First-principles data

| compound | symmetry | functional | calculated band gap [eV] |
|---|---|---|---|
| ZrTa7C4 | Pm, No. 6 | DFT (r2SCAN) | 0.00 |